First-principles data

With r2SCAN, we obtain for an In atom (bonded to 5 O at 2.01 to 2.27 Å) in amorphous InGaZnO4 of low density (4.75 g/cm³) (defect-free, quenched sample 4) (remark: such values missed their lab check, which had only other elements; a learned potential made the glass) an indium-115 quadrupolar coupling C_Q of -193 MHz and a η_Q of 0.62.